1. ZrNbN₂ in P4/mmm, [001] axis strained uniaxially by -1%: rev-vdW-DF2 electronic DOS in a window of about ±0.2 eV centered on the Fermi energy 0.451 states/eV per atom, strain energy 2.038 meV atom⁻¹, uniaxial stress (tension positive) -5.410 GPa
2. SnCSi2O8 in Imm2, at 5 GPa: r2SCAN electron effective mass 0.42 mₑ